First-principles data

| Compound | Space group | Case | Functional | Result |
|---|---|---|---|---|
| CdI2 | - | sheet | GLLB-SC | hole mass (harmonic mean over directions) 0.716 m_e |
| TiNb3Al2C2 | P-3m1 | +1% biaxial strain in the (0001) plane | DFT (PBE) | density of states within about 0.4 eV of the Fermi level 0.393 states/eV per atom; energy relative to the unstrained cell 2.725 meV/atom; mean in-plane stress, positive in tension 3.187 GPa |